First-principles data

Formula & Symmetry & System & Theory & Result \\
\hline
SrAl4 & I4/mmm & (110) plane strained biaxially by +3% & PW91 & volume 23.5 Å³ per atom \\
Ge9Si & I-4m2 & - & PET-OMAD-S (machine-learned potential) & bulk modulus 67 GPa \\